## AgPdGaF6 [P42nm]
HSE06 hybrid DFT results
calculated E_g: 2.63 eV

## Sc3PTe2 [C2/c]
r2SCAN meta-GGA results
mean Bader atomic volume of scandium: 11.9 Å3
mean Bader atomic volume of phosphorus: 30.2 Å3
mean Bader atomic volume of tellurium: 36.5 Å3

## LaSc4Se6 [No. 63]
r2SCAN meta-GGA results
resistivity–mean free path product along the worst axis: 212 ×10⁻¹⁶ Ω m²

## La3Mg3In8 [No. 71]
r2SCAN meta-GGA results
E_form: -0.51 eV atom⁻¹

## Cs3PoF8 [I-42m]
r2SCAN meta-GGA results
shortest Po–F bond length: 2.15 Å
shortest Cs–F bond length: 2.94 Å

## Pd2Au2Zn5 [No. 2]
r2SCAN meta-GGA results
unscreened Drude ħω_p: 6.65 eV
smallest eigenvalue of the unscreened plasma frequency tensor: 6.40 eV
−Re(ε)/Im(ε) at a wavelength of 633 nm: 1.2
fraction of incident sunlight absorbed by an opaque specimen: 27 %
T_lum (film thickness 10 nm): 36 %
bandwidth of hyperbolic dispersion: 0.00 eV

## K3ScNp2Te6 [No. 12]
r2SCAN+rVV10 results
E_form: -1.44 eV atom⁻¹

## Ce3Ni6Si2 [No. 229]
r2SCAN meta-GGA results
shortest Ni–Si bond length: 2.44 Å
shortest Ce–Ni bond length: 2.79 Å